Calculated properties

We ran DFT-LDA on a (100)-oriented surface of MgMnGe (P4/nmm, No. 129) (3.8 Å thick) and found that its net magnetic moment is 1.04 μB/atom.

When a Ge-on-Pt substitution (Ge_{Pt}) in Pt2Sn3 (P63/mmc, No. 194) (25% Ge doping) is calculated with r²SCAN, the density of states within about 0.4 eV of the Fermi level is 0.384 states/eV per atom.